{"formula": "ZrWC (zirconium tungsten carbide)", "sg": "P3m1, trigonal", "xc": "PET-MAD-S 1.6 (machine-learned potential)", "elastic constant C44 [GPa]": 27.75, "highest zone-centre vibration of the computed cell [cm⁻¹]": 614.5}
{"formula": "GeSi₂", "sg": "I4₁/amd, tetragonal", "xc": "vdW-DF", "elastic constant C44 [GPa]": 68.16, "Poisson's ratio (Hill average)": 0.181, "Vickers hardness (empirical estimate) [GPa]": 8.520, "longitudinal speed of sound in a polycrystal [km/s]": 6.779, "transverse speed of sound in a polycrystal [km/s]": 4.230, "elastic Debye temperature [K]": 490.7}
{"formula": "SnGeS₂Se₂", "sg": "P3m1, trigonal", "case": "2:2 superlattice", "xc": "PET-MAD-S 1.6+D3(BJ) (machine-learned potential)", "elastic constant C44 [GPa]": 9.21, "Poisson's ratio (Hill average)": 0.289}
{"formula": "CsSnBrCl₂ perovskite", "sg": "P4/mmm, tetragonal", "xc": "PET-OMAD-S (machine-learned potential)", "elastic constant C44 [GPa]": 4.21, "highest zone-centre vibration of the computed cell [cm⁻¹]": 86.68}
{"formula": "TiSiC₂", "sg": "P6₃mc, hexagonal", "xc": "MACE-MPA-0+D3(BJ) (machine-learned potential)", "elastic constant C44 [GPa]": 44.97, "Poisson's ratio (Hill average)": 0.362, "longitudinal speed of sound in a polycrystal [km/s]": 8.363, "transverse speed of sound in a polycrystal [km/s]": 3.894, "elastic Debye temperature [K]": 577.6}
{"formula": "HfNbN₂ (hafnium niobium nitride)", "sg": "P6̄m2, hexagonal", "xc": "PET-OMat-S (machine-learned potential)", "elastic constant C44 [GPa]": 121.4, "highest zone-centre vibration of the computed cell [cm⁻¹]": 635.3, "Poisson's ratio (Hill average)": 0.279, "longitudinal speed of sound in a polycrystal [km/s]": 6.645, "transverse speed of sound in a polycrystal [km/s]": 3.680, "elastic Debye temperature [K]": 544.6}
{"formula": "Mn₃Fe₃SnGe (manganese iron tin germanide)", "sg": "P6̄m2, hexagonal", "case": "1:1 superlattice", "xc": "MACE-MPA-0 (machine-learned potential)", "elastic constant C44 [GPa]": 43.34, "highest zone-centre vibration of the computed cell [cm⁻¹]": 222.5, "Poisson's ratio (Hill average)": 0.267, "longitudinal speed of sound in a polycrystal [km/s]": 4.288, "transverse speed of sound in a polycrystal [km/s]": 2.417, "elastic Debye temperature [K]": 340.6}
{"formula": "ScInAlGaO₆", "sg": "R3, rhombohedral", "case": "1:1 superlattice", "xc": "MACE-MPA-0 (machine-learned potential)", "elastic constant C44 [GPa]": 73.71, "highest zone-centre vibration of the computed cell [cm⁻¹]": 638.1, "Poisson's ratio (Hill average)": 0.286, "longitudinal speed of sound in a polycrystal [km/s]": 7.092, "transverse speed of sound in a polycrystal [km/s]": 3.884, "elastic Debye temperature [K]": 583.8}
{"formula": "AlInGa₂Sb₄ (aluminum indium gallium antimonide)", "sg": "P4̄m2, tetragonal", "case": "1:1 superlattice", "xc": "PET-OMat-S (machine-learned potential)", "elastic constant C44 [GPa]": 32.00, "Poisson's ratio (Hill average)": 0.259, "Vickers hardness (empirical estimate) [GPa]": 3.637, "longitudinal speed of sound in a polycrystal [km/s]": 3.831, "transverse speed of sound in a polycrystal [km/s]": 2.186, "elastic Debye temperature [K]": 228.7}
{"formula": "AlInGa₄P₆ (aluminum indium gallium phosphide)", "sg": "P3m1, trigonal", "case": "1:1 superlattice", "xc": "GFN1-xTB (tight binding)", "elastic constant C44 [GPa]": 32.80}